Computed values

compound, symmetry, theory, volume [Å³ per atom]
Cu₂CaO₄, No. 141, r²SCAN+U, 13.0
Cu₂NiSc, No. 139, r²SCAN, 13.2